{"formula": "amorphous In2O3", "case": "In atom (bonded to 5 O; to 4 O without the defect; 3.52 Å from the defect) at interstitial H (charge -1; as a hydroxyl; nearest metals In at 2.6 Å, In at 2.7 Å, In at 2.8 Å, In at 3.5 Å and In at 3.6 Å)", "xc": "LAK on r2SCAN geometries", "remark": "such values missed their lab check, which had only other elements; a learned potential made the glass; the structure isn't a minimum in HSE06; it may ionize in a larger cell; metals trap two of the electrons, and in HSE06 such forms are almost never as stable as charge +1; includes a lasting rearrangement of the glass; the sign means little, as η is near 1", "quadrupole coupling C_Q of ¹¹⁵In [MHz]": 222}
{"formula": "Sc-doped InGaZnO4 (R3m, 11.1% of In sites substituted, 1.4×10²¹ cm⁻³)", "case": "crystalline, separate Ga and Zn layers, periodic dopants (q = 0), undoped r2SCAN cell, w/o SOC", "xc": "TASK on r2SCAN geometries", "remark": "not checked against measurements", "shift of the valence band edge on doping (aligned at the host's cores) [eV]": 0.001, "spectral weight kept by the valence band edge [%]": 99, "share of the valence band edge on Sc [%]": 0.0, "shift of the conduction band edge on doping (aligned at the host's cores) [eV]": 0.129, "spectral weight kept by the conduction band edge [%]": 98, "share of the conduction band edge on Sc [%]": 0.6}
{"formula": "near-interface N_O in an a-HfO2/a-In3GaZn2O8 stack", "case": "distance to interface 1 = 0.5 Å, in a-HfO2, nearest neighbors 2 × Hf, 1 × In, 1 × Zn", "xc": "HSE06", "remark": "one site in one model", "net spin moment (charge state -1) [μB]": 0.00, "length of the N atom's shortest bond, to Zn (charge state -1) [Å]": 1.960, "intrinsic atomic orbital (IAO) charge of the N atom (charge state -1) [e]": -1.12}
{"formula": "diamond cubic Si", "sg": "Fd-3m", "case": "Ga on Si's site next to Se on Si's site, charge 0, spin 1/2, about C3v symmetry", "xc": "HSE06", "remark": "probably depends on the cell's size", "net spin on all the Ga atoms [electrons]": 0.03, "net spin on all the Se atoms [electrons]": 0.04, "net spin on all the Si atoms [electrons]": 0.94}
{"formula": "gallium(III) antimonide", "sg": "F-43m", "case": "antimony recoil atom, 4-fold coordinated by Ga, 144 atoms in the cell, 0 K, knock-on direction ≈3° from [111] and 68° from an outward bond vector, Ga atom 4.5 Å ahead and 2.3 Å off that line, one run with recoil energy 11.9 eV", "xc": "r2SCAN molecular dynamics", "potential energy over the perfect crystal's (at 865.92 fs) [eV]": 7.97}
{"formula": "cubic yttrium(III) oxide", "case": "hydrogen-nitrogen pair (H_i–N_O), charge +1, spin 1/2, about C1 symmetry, nucleus: O with 4 Y at 2.30 to 2.34 Å, 2.72 Å from the atom with the most spin", "xc": "HSE06", "remark": "this charge is never the stable one", "net p spin on the atom (in its PAW sphere) [electrons]": 0.103}
{"formula": "bare Rh(111)", "case": "ordered monolayer of the alcohol C18H38O (R-OH → RO* + ½ H2, R = octadecyl), 4.6 molecules per nm², 2 per cell", "xc": "rev-vdW-DF2", "remark": "this kind of calculation missed its lab check; such tilts were far too large", "mean tilt of the tails from the surface normal [degrees]": 37}
{"formula": "single Pt adatom on the Ag(110) surface", "xc": "r2SCAN+rVV10", "remark": "the adatom is metastable, as it's lower once it enters or rearranges the surface", "distance to the nearest Ag atom (at its lowest site) [Å]": 2.62, "height above the clean surface's outermost atom (at its lowest site) [Å]": 1.09, "Bader charge (at its lowest site) [e]": -0.50, "magnitude of its Hirshfeld spin moment (at its lowest site) [μB]": 0.00}
{"formula": "amorphous Ga-Zn oxide (Ga:Zn = 1:5)", "case": "O atom (bonded to 4 Zn; 3.60 Å from the defect) at an O vacancy holding one H (charge -1; as H on metal; the missing O was bonded to 1 Ga and 2 Zn; nearest metals Ga at 1.5 Å, Zn at 1.5 Å, Zn at 1.9 Å, Zn at 3.1 Å and Zn at 3.2 Å)", "xc": "r2SCAN", "remark": "such values missed their lab check; a learned potential made the glass; it may ionize in a larger cell; metals trap two of the electrons, and in HSE06 such forms are almost never as stable as charge +1; the sign means little, as η is near 1", "quadrupole coupling C_Q of ¹⁷O [MHz]": 2.64, "field-gradient asymmetry η": 0.90}
{"formula": "reaction Si3H8* + F* → SiH3SiH2SiH2* + HF* on Si-terminated MnP-type RhSi(011) (axes b < a < c) precovered with 10.1 F per nm²", "case": "in-plane cell area 1.58 nm²", "xc": "harmonic transition-state theory on RPBE//rev-vdW-DF2", "remark": "the surface itself rearranges; the layer rearranges into a lower form than its reference; the layer has a lower arrangement that the search missed; may include a further rebuilding of the surface; only an estimate, as no saddle converged", "log10 of the forward rate constant in s⁻¹ (200 °C, per site at unit coverages)": -10.6, "log10 of the forward rate constant in s⁻¹ (300 °C, per site at unit coverages)": -6.2, "log10 of the forward rate constant in s⁻¹ (400 °C, per site at unit coverages)": -3.1}
{"formula": "bare (-111) surface of monoclinic HfO2", "case": "surface O atom (bonded to 2 Hf, and to Zr of the adsorbate; 0.1 Å above the adsorbate-free surface's top heavy atom) beside the adsorbed product of the step ZrCp(NMe2)3 → Zr(C5H5)(NMe2)2* + NMe2*, surface coverage 0.76 nm⁻²", "xc": "PBEsol ΔSCF on r2SCAN+rVV10 geometries", "remark": "its lab check passed, but had no case like this; the product may have lower forms", "core-level O 1s binding energy (from the vacuum level of the adsorbate-free surface, calibrated to one measured line) [eV]": 535.50, "core-level O 1s binding-energy shift (relative to the substrate's own line) [eV]": -0.15}
{"formula": "gas-phase dissociative ionization e⁻ + CoCp(thf) → CoCp + THF⁺ + 2 e⁻", "case": "thf: tetrahydrofuran", "xc": "B2GP-PLYP-D3(BJ)//ωB97X-D3(BJ)", "remark": "not checked against measurements", "thermochemical threshold energy at 0 K [eV]": 10.50}
{"formula": "reconstructed adsorbate-free β-Si3N4(0001)", "case": "one impact of a neutral 25 eV H atom, θ = 0° from the surface normal, impact parameter b = 1.78 Å (N, depth 0.8 Å) and 0.46 Å (Si, depth 1.9 Å), T_slab = 0 K, depth = 0 at the topmost host atom, negative above", "xc": "r2SCAN molecular dynamics", "remark": "one trajectory, not a mean", "distance from the projectile to its nearest atom (at 0.1 fs) [Å]": 2.86, "distance from the projectile to its nearest atom (at 1 fs) [Å]": 2.40, "distance from the projectile to its nearest atom (at 1.9 fs) [Å]": 2.03, "distance from the projectile to its nearest atom (at 2.9 fs) [Å]": 1.50, "distance from the projectile to its nearest atom (at 3.8 fs) [Å]": 0.94, "distance from the projectile to its nearest atom (at 4.4 fs) [Å]": 0.79}
{"formula": "Al2O3 on GaN(0001)", "case": "Al atom (bonded to 1 H at 1.62 Å and 4 O at 1.86 to 1.91 Å; bonded to the added H; 4.3 Å into the amorphous Al2O3 from the interface at the Ga face (0001) of GaN) at interstitial H (charge -1; 5.2 Å into the amorphous Al2O3 from the interface at the Ga face (0001) of GaN) in a stack", "xc": "r2SCAN ΔSCF on HSE06 geometries", "remark": "atoms' shifts narrowly missed their lab check; one small model of the interface; the glass has partly ordered; atoms move off their sites; the frozen core made Al's shifts 12% off in test molecules", "core-level Al 2p binding-energy shift (relative to the mean line inside the amorphous Al2O3 without the defect) [eV]": -1.24}
{"formula": "gaseous Rh(NMe2)", "case": "name: (dimethylamido)rhodium", "xc": "binary-encounter-Bethe (BEB) theory on G0W0 levels//ωB97X-D3(BJ)", "remark": "not checked against measurements", "total electron-impact ionization cross section at 8 eV [Å²]": 0.370, "total electron-impact ionization cross section at 10 eV [Å²]": 1.77, "total electron-impact ionization cross section at 12 eV [Å²]": 3.21, "total electron-impact ionization cross section at 15 eV [Å²]": 5.41, "total electron-impact ionization cross section at 20 eV [Å²]": 9.10, "total electron-impact ionization cross section at 30 eV [Å²]": 13.8}
{"formula": "amorphous In-Ga oxide (In:Ga = 1:2)", "case": "Ga atom (bonded to 5 O at 1.85 to 2.05 Å), defect-free, quenched sample 3", "xc": "r2SCAN", "remark": "such values missed their lab check; a learned potential made the glass", "quadrupole coupling C_Q of ⁷¹Ga [MHz]": 25.9, "field-gradient asymmetry η": 0.28}
{"formula": "monoclinic zirconium oxide", "case": "silicon-silicon pair (Si_Zr–Si_Zr), charge-state-specific ground-state geometry", "xc": "HSE06", "remark": "not checked against measurements", "transition level above valence band (+1/0) [eV]": 0.92, "pressure coefficient of the transition level's height above the valence band (+1/0) [meV/GPa]": -5, "pressure coefficient of the transition level's depth below the conduction band (+1/0) [meV/GPa]": 2}
{"formula": "fluorinated alpha-phase Al2O3(0001) carrying 5.1 on-top F and 5.1 bridging F per nm²", "case": "etch step *AlF + *O + HF(g) → *AlF-F + *O-H (HF splitting its H-F bond), at a site with one Al that starts bonded to O at 1.78, O at 1.80, O at 1.88, O at 1.92, O at 1.97 and F at 1.89 Å, 1.37 nm² cell", "xc": "HSE06-D3(BJ)//r2SCAN+rVV10", "remark": "not checked against measurements; an adsorbed atom ends beneath the surface; other bonds change too", "reaction energy (from the separated reactants to the product, at the best site found) [eV]": 0.93}
{"formula": "gaseous AlMe2(PH3)⁻", "case": "singlet, in loosely held pieces, anion of: dimethyl(phosphine)aluminium", "xc": "ωB97X-D3(BJ)", "zero-point energy [eV]": 2.534}
{"formula": "amorphous In-Zn-O with In:Zn = 1:5", "case": "O atom (bonded to 1 In and 3 Zn; 2.97 Å from the defect) at an O vacancy holding two H (charge +2; as one H on metal and a hydroxyl; the missing O was bonded to 4 Zn; nearest metals Zn at 1.7 Å, Zn at 2.0 Å, Zn at 2.2 Å, Zn at 2.6 Å and In at 3.1 Å)", "xc": "LAK on r2SCAN geometries", "remark": "such values missed their lab check; a learned potential made the glass; includes a lasting rearrangement of the glass", "quadrupole coupling C_Q of ¹⁷O [MHz]": -1.53}
{"formula": "otherwise adsorbate-free Si0.5Ge0.5(001) 2×1 surface, epitaxially strained to Si (−2.0%)", "case": "reaction SiHCl* → SiCl* + H* (decomposition of an adsorbed fragment; the group's H moves to a surface Si atom that is two bonds from its site) bridging the two atoms of one dimer (Si and Si), A = 2.36 nm² per surface cell", "xc": "transition-state theory on rev-vdW-DF2//r2SCAN+rVV10", "remark": "r2SCAN+rVV10 missed its lab check on barriers; one random arrangement of the alloy", "log10 of the rate constant of crossing the barrier in s⁻¹ (400 °C)": 5.8, "log10 of the rate constant of crossing the barrier in s⁻¹ (600 °C)": 7.5, "log10 of the rate constant of crossing the barrier in s⁻¹ (800 °C)": 8.6, "log10 of the rate constant of crossing the barrier in s⁻¹ (1000 °C)": 9.3}
{"formula": "interstitial Ag in amorphous AlN", "case": "charge state q = +1, arithmetic mean over cells", "xc": "r2SCAN", "remark": "a learned potential made the glass", "Bader charge of Ag (at the transition state of migration) [e]": 0.11, "net spin moment (at the transition state of migration) [μB]": 0.0, "distance from Ag to its nearest atom (at the transition state of migration) [Å]": 2.18, "strain energy of the glass (at the transition state of migration) [eV]": 2.25}
{"formula": "bare TiN(100)", "case": "Cl atom (bonded to Sn, and to Ti of the surface; one of 4 alike) of intact adsorbed SnCl4, coverage 0.86 per nm²", "xc": "r2SCAN ΔSCF on r2SCAN+rVV10 geometries", "remark": "not checked against measurements", "core-level Cl 2p3/2 binding-energy shift (relative to Cl bonded to Sn in gaseous SnCl4, after adding the adsorbate-free surface's work function) [eV]": -4.62, "initial-state part of the Cl 2p3/2 shift (relative to Cl bonded to Sn in gaseous SnCl4, after adding the adsorbate-free surface's work function) [eV]": -2.54, "final-state (screening) part of the Cl 2p3/2 shift (relative to Cl bonded to Sn in gaseous SnCl4, after adding the adsorbate-free surface's work function) [eV]": -2.08}
{"formula": "vapor-phase conversion of RuHCl3 and SiH4 into RuH2Cl2 and SiH3Cl by exchange of ligands", "xc": "ωB97M-V//ωB97X-D3(BJ)", "remark": "not checked against measurements; a ground state's spin is unsure; spin-contaminated", "activation enthalpy at 298 K (from separated reactants, singlet path) [kJ/mol]": 11.4}